First-principles data

compound	space group	theory	result
LiGeVO<sub>5</sub>	P2<sub>1</sub>/m	r2SCAN with spin–orbit coupling	valence spin splitting 0.00 meV; valence spin splitting coefficient α 0.00 eV Å; conduction spin splitting 0.00 meV; conduction spin splitting coefficient α 0.00 eV Å
CsNaCd<sub>3</sub>O<sub>4</sub>	Cm	r2SCAN with spin–orbit coupling	valence spin splitting 0.00 meV; valence spin splitting coefficient α 0.07 eV Å; conduction spin splitting 0.00 meV
LiVRhGa	F-43m	r2SCAN with spin–orbit coupling	valence spin splitting 43 meV; conduction spin splitting 0.00 meV
SrS3O9	P21	r2SCAN with spin–orbit coupling	valence spin splitting 0.00 meV; conduction spin splitting 0.00 meV
MgV2O2F8	C2/m	r2SCAN with spin–orbit coupling	valence spin splitting 0.00 meV; valence spin splitting coefficient α 0.00 eV Å; conduction spin splitting 0.00 meV; conduction spin splitting coefficient α 0.00 eV Å
RbAuBrCl<sub>2</sub>	C2/m	r2SCAN with spin–orbit coupling	valence spin splitting 0.00 meV; valence spin splitting coefficient α 0.00 eV Å; conduction spin splitting 0.00 meV; conduction spin splitting coefficient α 0.00 eV Å
C9H13Cl2N3O	P-1	r2SCAN with spin–orbit coupling	valence spin splitting 0.00 meV; valence spin splitting coefficient α 0.00 eV Å; conduction spin splitting 0.00 meV; conduction spin splitting coefficient α 0.00 eV Å
CaMgTe<sub>2</sub>	R-3m	r2SCAN with spin–orbit coupling	valence spin splitting 0.00 meV; valence spin splitting coefficient α 0.00 eV Å; conduction spin splitting 0.00 meV; conduction spin splitting coefficient α 0.00 eV Å
trisilver arsenate	R3c	r2SCAN with spin–orbit coupling	valence spin splitting 6 meV; valence spin splitting coefficient α 0.08 eV Å; conduction spin splitting 0.00 meV
Cs<sub>2</sub>HBr	R3m	r2SCAN with spin–orbit coupling	valence spin splitting 12 meV; conduction spin splitting 0.00 meV
K<sub>6</sub>O<sub>2</sub>IBr	P4/mmm	r2SCAN with spin–orbit coupling	valence spin splitting 0.00 meV; valence spin splitting coefficient α 0.00 eV Å; conduction spin splitting 0.00 meV; conduction spin splitting coefficient α 0.00 eV Å
Ba3Te2S	Immm	r2SCAN with spin–orbit coupling	valence spin splitting 0.00 meV; valence spin splitting coefficient α 0.00 eV Å; conduction spin splitting 0.00 meV; conduction spin splitting coefficient α 0.00 eV Å